{"formula": "amorphous InGaZnO4 of low density (4.75 g/cm³)", "case": "Zn atom (bonded to 4 O; 3.93 Å from the defect) at interstitial H (charge -1; as H on metal; nearest metals Ga at 1.6 Å, In at 2.6 Å, Zn at 2.7 Å, In at 3.4 Å and Ga at 3.6 Å)", "xc": "LAK on r²SCAN geometries", "remark": "such values missed their lab check; a learned potential made the glass; usually not the lowest form at this charge; the sign means little, as η is near 1", "zinc-67 quadrupolar coupling C_Q [MHz]": -25.7}